Calculated properties

Q: What does PBEsol give for AlN: AlN with 3 H added, in charge state +1, structure 7f8ff5?
A: The E$_{rel}$ (start = 0) is 0.37 eV.

Q: What does DD-r²SCANH with spin-orbit coupling give for Cu$_5$In$_2$Al$_3$O$_{10}$ [P$\bar{1}$]?
A: The DD-r²SCANH E$_g$(min. direct) − E$_g$(fundamental) is 0.12 eV.